Computed values

We ran DFT (r2SCAN) on CdLaZn$_{3}$ (space group Cmcm) and found that its net magnetic moment is 0.0 μB per atom.
When GeSbTh (space group P4/nmm) is calculated with DFT (r2SCAN), the net magnetic moment is 0.0 μB per atom.
We ran DFT (r2SCAN) on Bi$_{2}$Li$_{3}$Mg (space group I-42d) and found that its net magnetic moment is 0.0 μB per atom.
We ran DFT (r2SCAN) on As$_{2}$NaNiRb (space group Cmcm) and found that its net magnetic moment is 0.0 μB per atom.